compound, symmetry, system, experiment, method, electron affinity (EA) [eV]
V₂O₅ (vanadium pentoxide), P2₁/c, "freestanding sheet, 2L", V2O5 (Pmmn): electron affinity 6.46 eV, rVV10, 6.5
CrH₆K₃(1 1 0) surface, Fm-3m, 8.9 Å slab, -, r2SCAN, 1.6